{"formula": "InGaZnO₄ (amorphous, low density, 4.75 g/cm³)", "case": "Ga atom (bonded to 5 O; to 4 O without the defect; 3.96 Å from the defect) at an O vacancy (charge +2; the missing O was bonded to 1 In, 1 Ga and 1 Zn; nearest metals Zn at 2.0 Å, In at 2.3 Å, Ga at 2.9 Å, Zn at 3.2 Å and Ga at 3.3 Å)", "xc": "LAK on r²SCAN geometries", "remark": "such values missed their lab check; a learned potential made the glass; the sign means little, as η is near 1", "nuclear quadrupole coupling constant C_Q of ⁷¹Ga [MHz]": -27.7}